Calculated properties

DFT (PBEsol) run on CuInAl3GaO8 (R3m), -1.5% biaxial strain in the (0001) plane, other dimensions held (remark: without LO-TO splitting) finished: maximum zone-center phonon frequency (no LO-TO splitting) = 783 cm-1
hybrid DFT (HSE06) run on YGe₃ (Cmcm), +2.4% biaxial strain in the (010) plane (remark: without LO-TO splitting) finished: maximum zone-center phonon frequency (no LO-TO splitting) = 253 cm-1
DFT (PBEsol) run on CdGeAsSb (Cc), +2% biaxial strain in the (100) plane (remark: without LO-TO splitting) finished: maximum zone-center phonon frequency (no LO-TO splitting) = 236 cm-1
DFT (PBEsol) run on CuGaGe (F-43m) (remark: without LO-TO splitting) finished: maximum zone-center phonon frequency (no LO-TO splitting) = 190 cm-1
DFT (PBEsol) run on MgCu2SiS4 (Pmn21), -1.2% biaxial strain in the (010) plane (remark: without LO-TO splitting) finished: maximum zone-center phonon frequency (no LO-TO splitting) = 518 cm-1
DFT (r2SCAN) run on Ga₄InPAs₄ (R3m), +1.5% biaxial strain in the (0001) plane (remark: without LO-TO splitting) finished: maximum zone-center phonon frequency (no LO-TO splitting) = 359 cm-1
DFT (LDA) run on NaLiH4O2BrI (Pm), at 2 GPa (remark: without LO-TO splitting) finished: maximum zone-center phonon frequency (no LO-TO splitting) = 3301 cm-1
MACE-MPA-0 (machine-learned potential) run on Pb₂SnSSe₂ (P3̄m1) (remark: without LO-TO splitting) finished: maximum zone-center phonon frequency (no LO-TO splitting) = 205 cm-1
DFT (r2SCAN) run on AlGaZnTa (I4̄m2) (remark: without LO-TO splitting) finished: maximum zone-center phonon frequency (no LO-TO splitting) = 372 cm-1
EAM (force field) run on Zr2Fe2Al (Immm), +3% uniaxial strain along [100] (remark: without LO-TO splitting) finished: maximum zone-center phonon frequency (no LO-TO splitting) = 338 cm-1
DFT (r2SCAN) run on GaIn₂K₃O₆ (C2/m) (remark: without LO-TO splitting) finished: maximum zone-center phonon frequency (no LO-TO splitting) = 516 cm-1
DFT (PBEsol) run on tetragonal YLiO₂ (remark: without LO-TO splitting) finished: maximum zone-center phonon frequency (no LO-TO splitting) = 502 cm-1
PET-OMAD-S (machine-learned potential) run on Al₂GaNAs₂ (Imm2) (remark: without LO-TO splitting) finished: maximum zone-center phonon frequency (no LO-TO splitting) = 687 cm-1
MACE-MPA-0 (machine-learned potential) run on AlCaSr₂ (P4/mmm) (remark: without LO-TO splitting) finished: maximum zone-center phonon frequency (no LO-TO splitting) = 172 cm-1
DFT (PBEsol) run on Ca₂NaKBr₆ (R3), on the lattice of KNaSr2Br6 (remark: without LO-TO splitting) finished: maximum zone-center phonon frequency (no LO-TO splitting) = 186 cm-1
rigid-ion Morse (force field) run on ZnBa₂O₃ (Pnma) (remark: without LO-TO splitting) finished: maximum zone-center phonon frequency (no LO-TO splitting) = 561 cm-1